First-principles data

Calculations on Mg₂Zn₂S₃Se (space group P1) (Cm order with 50% unlike pairs) with PET-OMat-S (machine-learned potential) yield an energy relative to the Cm order with 58% unlike pairs of -1.978 meV/atom.